First-principles data

1. beta-silicon nitride, phosphorus on the nitrogen site (P_N), charge -1, spin 1/2, on the N site with 3 Si at a mean 1.74 Å, about C1 symmetry, nucleus: N with 3 Si at 1.70 to 1.75 Å, 1.75 Å from the atom with the most spin: HSE (remark: this charge is never the stable one; the sign means little, as η is near 1) ¹⁴N nuclear quadrupole coupling constant -1.41 MHz, nuclear quadrupole coupling asymmetry η 0.90